We ran PBE on Na2FeNbO6 in P21/c and found that its volumetric mass density is 4.44 g/cm^3, its signed distance to the hull of all other phases (positive above) is 91 meV atom⁻¹, its cohesive energy per atom is 5.12 eV per atom and its DOS at EF is 0.05 per eV per atom.
We ran r2SCAN+rVV10 on SrPtSi3 in I4mm and found that its volumetric mass density is 6.65 g/cm^3, its signed distance to the hull of all other phases (positive above) is -31 meV atom⁻¹, its cohesive energy per atom is 5.21 eV per atom and its DOS at EF is 0.29 per eV per atom.
We ran r2SCAN on LuBO3 in P21/c and found that its volumetric mass density is 7.60 g/cm^3 and its cohesive energy per atom is 6.99 eV per atom. As measured, LuBO3 (phase not stated) has a density of 6.9 g/cm³.
When monoclinic CsSi₂BO₆ in Cc is calculated with r2SCAN, the volumetric mass density is 3.07 g/cm^3, the signed distance to the hull of all other phases (positive above) is 78 meV atom⁻¹ and the cohesive energy per atom is 6.10 eV per atom.
We ran r2SCAN on Na2TiGeO5 in P4/nmm and found that its volumetric mass density is 3.61 g/cm^3, its signed distance to the hull of all other phases (positive above) is -18 meV atom⁻¹ and its cohesive energy per atom is 5.21 eV per atom. When Na2TiGeO5 (P4/nmm) is measured, the density is 3.56 g/cm³ (single crystal, X-ray density, X-ray diffraction).
We ran r2SCAN+rVV10 on rhombohedral TlAgLu₂Se₄ in R3̄m and found that its volumetric mass density is 8.02 g/cm^3 and its signed distance to the hull of all other phases (positive above) is 13 meV atom⁻¹.
When monoclinic PdSe₆Cl₂ in P2₁/c is calculated with r2SCAN+rVV10, the volumetric mass density is 4.64 g/cm^3, the signed distance to the hull of all other phases (positive above) is 7 meV atom⁻¹ and the cohesive energy per atom is 2.86 eV per atom.
When LaSb in P63/mmc (no spin) is calculated with r2SCAN, the volumetric mass density is 6.13 g/cm^3, the cohesive energy per atom is 4.74 eV per atom and the DOS at EF is 0.06 per eV per atom. Experimentally, LaSb (Fm-3m) has a cohesive energy of 913 kJ/mol, or 4.73 eV per atom (heats of formation).
When triclinic Mn₂FeCl₇ in P1̄ is calculated with r2SCAN+rVV10, the volumetric mass density is 3.21 g/cm^3, the signed distance to the hull of all other phases (positive above) is 21 meV atom⁻¹ and the cohesive energy per atom is 3.54 eV per atom.
We ran r2SCAN on cubic Cs₂NaRuF₆ in Fm3̄m and found that its volumetric mass density is 4.99 g/cm^3, its signed distance to the hull of all other phases (positive above) is -9 meV atom⁻¹ and its cohesive energy per atom is 4.05 eV per atom.
We ran r2SCAN on monoclinic Sr₃BeSiP₄ in C2 and found that its volumetric mass density is 3.34 g/cm^3 and its cohesive energy per atom is 4.04 eV per atom.
When K2RuO3 in Cmcm is calculated with r2SCAN, the volumetric mass density is 3.80 g/cm^3 and the cohesive energy per atom is 4.12 eV per atom.
We ran r2SCAN on orthorhombic BaCu₂Zn₃ in Cmcm and found that its volumetric mass density is 6.89 g/cm^3, its signed distance to the hull of all other phases (positive above) is -27 meV atom⁻¹, its cohesive energy per atom is 2.56 eV per atom and its DOS at EF is 0.48 per eV per atom.
We ran r2SCAN on trigonal Li₃NiCu₅Ge₃ in P3m1 and found that its volumetric mass density is 7.00 g/cm^3, its signed distance to the hull of all other phases (positive above) is 27 meV atom⁻¹, its cohesive energy per atom is 3.56 eV per atom and its DOS at EF is 0.26 per eV per atom.
When tetragonal GaVWO₆ in P4₂nm is calculated with PBE, the volumetric mass density is 6.92 g/cm^3, the signed distance to the hull of all other phases (positive above) is 63 meV atom⁻¹, the cohesive energy per atom is 5.96 eV per atom and the DOS at EF is 0.37 per eV per atom.
When tetragonal Rb₄Sn₉ in I4mm is calculated with r2SCAN, the volumetric mass density is 4.28 g/cm^3, the signed distance to the hull of all other phases (positive above) is -10 meV atom⁻¹ and the cohesive energy per atom is 2.75 eV per atom.